Q: What does hybrid DFT (HSE06) give for a La–Hf defect pair (La$_\text{Zr}$–Hf$_\text{Zr}$) in monoclinic ZrO$_{2}$ (space group #14) (charge 0, spin 1/2, about C1 symmetry, nucleus: O with 3 Zr at 2.06 to 2.16 Å, 4.96 Å from the atom with the most spin) (remark: a lower, rearranged state exists)?
A: The ¹⁷O isotropic hyperfine coupling constant is -1.99 MHz, the ¹⁷O dipolar hyperfine coupling T (A∥ = a$_{iso}$ + 2T) is -2.43 MHz, the ¹⁷O NQCC is -0.68 MHz, the η is 0.76, the local spin population from Voronoi analysis is 0.013 electrons and the local p-channel spin population (PAW-sphere projection) is 0.012 electrons.

Task: estimate the r²SCAN on HSE06 geometries result for Lu substituting for Hf in m-HfO$_{2}$ (charge +1, spin 1, about C1 symmetry, nucleus: O with 3 Hf at 2.05 to 2.17 Å, 3.86 Å from the atom with the most spin) (remark: a lower, rearranged state exists; in a test radical the isotropic part was over 25% off the all-electron value).
Answer: ¹⁷O isotropic hyperfine coupling constant -12.4 MHz and ¹⁷O dipolar hyperfine coupling T (A∥ = a$_{iso}$ + 2T) -12.8 MHz

Q: What does PBEsol on HSE06 geometries give for Hf on Ge's site next to N on O's site in alpha-quartz GeO2 (space group P3121) (charge +1, spin 1, about C1 symmetry, nucleus: O with 1 Ge at 1.73 Å and 1 Hf at 1.90 Å, 2.88 Å from the atom with the most spin)?
A: The ¹⁷O isotropic hyperfine coupling constant is -0.69 MHz, the ¹⁷O dipolar hyperfine coupling T (A∥ = a$_{iso}$ + 2T) is -1.80 MHz, the ¹⁷O NQCC is -4.55 MHz and the local spin population from Voronoi analysis is 0.022 electrons.

Task: estimate the r²SCAN on HSE06 geometries result for Ni substituting for Zn in wurtzite ZnO (space group #186) (charge 0, spin 1, about Cs symmetry, nucleus: O with 1 Ni at 1.97 Å and 3 Zn at 1.97 to 1.98 Å, 1.97 Å from the atom with the most spin) (remark: in a test radical the isotropic part was over 25% off the all-electron value).
Answer: ¹⁷O isotropic hyperfine coupling constant -21.4 MHz and ¹⁷O dipolar hyperfine coupling T (A∥ = a$_{iso}$ + 2T) -5.99 MHz

Q: What does r²SCAN on HSE06 geometries give for a Ga–C defect pair (Ga$_\text{Al}$–C$_\text{Al}$) in α-Al$_{2}$O$_{3}$ (charge 0, spin 1/2, about C1 symmetry, nucleus: O with 1 C at 1.38 Å, 2 Al at 1.95 to 2.15 Å and 1 Ga at 2.23 Å, 1.38 Å from the atom with the most spin) (remark: this charge is never the stable one; in a test radical the isotropic part was over 25% off the all-electron value)?
A: The ¹⁷O isotropic hyperfine coupling constant is -21.9 MHz and the ¹⁷O dipolar hyperfine coupling T (A∥ = a$_{iso}$ + 2T) is -13.5 MHz.

Q: What does PBEsol on HSE06 geometries give for Sc substituting for Mg in rock-salt MgO (charge 0, spin 1/2, about D4h symmetry, nucleus: O with 6 Mg at 2.09 to 2.11 Å, 4.71 Å from the atom with the most spin, mean of 8 alike) (remark: not a gapped ground state in this method)?
A: The ¹⁷O isotropic hyperfine coupling constant is -15.2 MHz, the ¹⁷O dipolar hyperfine coupling T (A∥ = a$_{iso}$ + 2T) is -0.09 MHz, the ¹⁷O NQCC is 0.09 MHz and the local spin population from Voronoi analysis is 0.003 electrons.

Q: What does PBEsol on HSE06 geometries give for a Li–Fe defect pair (Li$_\text{Ga}$–Fe$_\text{Ga}$) in monoclinic Ga$_{2}$O$_{3}$ (charge 0, spin 5/2, on the Ga site with 4 O at a mean 1.84 Å and the Ga site with 6 O at a mean 2.00 Å, about C1 symmetry, nucleus: O with 2 Ga at 1.85 to 1.97 Å and 1 Fe at 1.93 Å, 1.93 Å from the atom with the most spin) (remark: not a gapped ground state in this method)?
A: The ¹⁷O isotropic hyperfine coupling constant is -10.6 MHz, the ¹⁷O dipolar hyperfine coupling T (A∥ = a$_{iso}$ + 2T) is -0.99 MHz, the ¹⁷O NQCC is 5.10 MHz and the local spin population from Voronoi analysis is 0.123 electrons.

Task: estimate the DD-PBE0 on HSE06 geometries result for Hf substituting for Y in cubic Y$_{2}$O$_{3}$ (space group #206) (charge 0, spin 1/2, on the Y site with 6 O at a mean 2.28 Å, about C1 symmetry, nucleus: O with 1 Hf at 2.06 Å and 3 Y at 2.30 to 2.37 Å, 2.37 Å from the atom with the most spin).
Answer: ¹⁷O isotropic hyperfine coupling constant -17.3 MHz, ¹⁷O dipolar hyperfine coupling T (A∥ = a$_{iso}$ + 2T) -2.80 MHz, ¹⁷O NQCC -0.95 MHz and local spin population from Voronoi analysis 0.060 electrons